Calculated properties

When a Cl atom (in AlCl2; bonded to Al; accepting 2 H bonds from O) of the adsorbed product of the step O-H* + AlCl3 → O-AlCl2* + HCl on amorphous HfO2 with 6.7 OH per nm² (coverage 0.84 per nm²) is calculated with PBEsol ΔSCF on r2SCAN+rVV10 geometries (remark: its lab check passed, but had no case like this; one small patch, and a learned potential made the glass; the product may have lower forms), the core-level Cl 2p3/2 binding energy (from the vacuum level of the adsorbate-free surface, calibrated to one measured line) is 203.64 eV.